First-principles data

| Crystal | Case | Theory | Remark | Δz of the Si atom (positive outward) [Å] |
|---|---|---|---|---|
| amorphous SiO2 containing 1.4 free OH per nm² | top Si atom (originally bonded to 4 O) carrying 3 CF3COO (the surface has 3 H on its O atoms), 1.45 nm² surface cell | r2SCAN+rVV10 | a state may be metastable; another Si also takes a fifth neighbour, which the equation doesn't show; one patch of a glass that a learned potential made; the site is in a strained three-membered ring; the surface is metastable, as it has a lower form | 1.05 |